- a free-standing (111) film of 4 cation layers cut from polar orthorhombic (Pca21) Hf0.5Zr0.5O2, polar axis c, Hf and Zr in alternate planes, bare: r2SCAN+rVV10 (remark: not checked against measurements) mean bond length of O bound to 2 cations (at the polarization's negative face) 1.99 Å, mean Bader charge of O bound to 2 cations (at the polarization's negative face) -1.25 e, mean bond length of O bound to 3 cations (at the polarization's negative face) 2.14 Å, mean Bader charge of O bound to 3 cations (at the polarization's negative face) -1.33 e, mean bond length of O bound to 4 cations (at the polarization's negative face) 2.20 Å, mean Bader charge of O bound to 4 cations (at the polarization's negative face) -1.33 e